Computed values

wurtzite aluminium nitride (P63mc, #186), Ge substitutional on Al adjacent to a S substitutional on N, charge +1, spin 1/2, about Cs symmetry, nucleus: Al with 4 N at 1.88 to 1.92 Å, 2.67 Å from the atom with the most spin, mean of 2 alike by r2SCAN on HSE06 geometries (remark: this charge is never the stable one; the isotropic part lacks core polarization) → isotropic ²⁷Al hyperfine coupling a -14.5 MHz, axial ²⁷Al hyperfine coupling b (A∥ = a + 2b) 2.75 MHz